Simulation summary

formula & symmetry & case & theory & remark & result \\
\hline
gas-phase dissociation ZnH(NEtMe)⁻ → Zn(NEtMe)⁻ + H & - & - & ωB97M-V//ωB97X-D3(BJ) & not checked against measurements; the ion is at best metastable & fragmentation energy at 0 K 1.84 eV \\
Σ9 (221) symmetric tilt grain boundary about the [1-10] axis in CsCl-type RuAl with Cu in place of Ru & - & 1.25 solute atoms per nm² & PBEsol + Landauer transport & the same calculation in r2SCAN missed its lab check on pure metals' clean boundaries; may not be converged & change in specific resistance relative to the clean grain boundary 0.2 fΩ m²; specific resistance 1.02 fΩ m²; mean electron reflection probability 58.4 %; Landauer conductance per unit area 0.5730 ×10¹⁵ S/m² \\
a-InGaZnO (In:Ga:Zn = 4:2:3) & - & In atom (neighbours O at 2.08, 2.12, 2.13, 2.24 and 2.25 Å; nearest metal Ga at 3.19 Å; 2.34 Å from the defect) at an O vacancy (charge +2; the missing O was bonded to 2 In and 1 Ga; nearest metals In at 2.3 Å, In at 2.3 Å, Ga at 2.4 Å, Zn at 2.6 Å and Zn at 3.4 Å) & DFT-r2SCAN & not checked against measurements; a learned potential made the glass; without the cell's charged background, about 0.2 eV higher per unit of positive charge; with the core hole its sign may differ & initial-state ΔBE(In 1s) vs. the In mean in the defect-free film 0.74 eV; initial-state indium 1s core-electron binding energy minus that of the same atom without the defect 0.72 eV \\
a-InGaZnO (In:Ga:Zn = 2:1:3) & - & Zn atom (bonded to 4 O; to 5 O without the defect; 2.48 Å from the defect) at an O vacancy (charge +2; the missing O was bonded to 2 In and 2 Zn; nearest metals Zn at 2.5 Å, Zn at 2.5 Å, In at 2.5 Å, In at 3.0 Å and Zn at 3.1 Å) & DFT-r2SCAN & such values missed their lab check; a learned potential made the glass & C_Q(⁶⁷Zn) 27.4 MHz; electric field gradient asymmetry parameter 0.73 \\
star-C4 adsorbed on Si-terminated PtSi(011) (axes b < a < c) & - & star-C4: three bare carbon atoms around a fourth & r2SCAN+rVV10//rev-vdW-DF2 & the same calculation in rev-vdW-DF2 missed its lab check; the surface itself rearranges & formation energy (reference species: CH$_{4}$(g), H$_{2}$(g)) 11.46 eV \\
gaseous SbH2F⁻ & - & doublet, anion of: fluorodihydridoantimony & ωB97X-D3(BJ) & - & maximum Hirshfeld spin population on a single H atom 0.07; Hirshfeld spin population on the F atom 0.11 \\
Ag 3-mer on clean Ge(100) reconstructed p(2×2) with buckled dimers & - & lowest form found, unreacted with the surface & DFT-PBEsol & the same calculation in r2SCAN+rVV10 missed its lab check; may include a change of the surface itself & cluster binding energy per atom vs. separated adatoms on the surface (positive = bound) 0.38 eV; formation energy per atom with respect to bulk metal 0.58 eV; binding energy per atom relative to free atoms (positive = bound) 2.51 eV \\
the reaction cyclo[C(CCH2)CHCHCHCH]* → cyclo[C(CCH2)CCHCHCH]* + H* on Ru/Si-terminated CsCl-type RuSi(110) & - & - & rev-vdW-DF2 & this method missed its lab check; the barrier may be too low, as DFT didn't follow the whole path & E$_{TS}$ − E$_{IS}$, with the adsorbed reactant as initial state 0.93 eV; transition-state energy referenced to the vapor-phase reactant -1.66 eV \\
bare TiO$_{2}$ anatase (101) surface & - & F atom (in F5Mo; bonded to Mo; F-Mo 1.85 Å) of reacted MoF6 (split into F5Mo (on O and Ti) and F (on Ti)), coverage 0.86 per nm² & PBEsol ΔSCF on r2SCAN+rVV10 geometries & its lab check passed, but had no case like this; other products may be lower & F 1s core-electron binding energy (CEBE) from the adsorbate-free substrate's vacuum level on a scale anchored to one measured line 690.26 eV \\
F on O's site in amorphous InGaZnO4 (cooled at 270 K/ps) & - & at an O site originally bonded to Ga at 1.82 Å, In at 2.13 Å, In at 2.18 Å & HISS & a learned potential made the glass; not checked against measurements; one site in one model & ΔE for filling V_O with ½F$_{2}$ (q = 0 → +1, E$_{F}$ = E$_{CBM}$, negative if favorable) -4.43 eV; ΔE for filling V_O with ½F$_{2}$ (q = +2 → +1, E$_{F}$ = E$_{CBM}$, negative if favorable) -5.37 eV \\
Mg3Pd & P63cm & r2SCAN structure & DFT-HSE06 & - & ρλ along the a axis at constant λ 12.8 ×10⁻¹⁶ Ω m²; ρ₀λ product along c (constant mean free path approximation) 11.2 ×10⁻¹⁶ Ω m²; ρ·λ (constant-MFP model, with ρ taken as 3/Tr σ) 12.2 ×10⁻¹⁶ Ω m² \\
reaction CoCp(CO)2* → Co(cyclo[CCHCHCHCH])(CO)2* + H* on Co/Si-terminated CoSi(100) & - & - & harmonic transition-state theory on r2SCAN+rVV10//rev-vdW-DF2 & the same calculation in rev-vdW-DF2 missed its lab check on barriers; the energy of spin polarization is rev-vdW-DF2's; the slab's lower magnetic state isn't used & log10 of the backward rate constant in site⁻¹ s⁻¹ at 300 °C and unit coverages 9.9 \\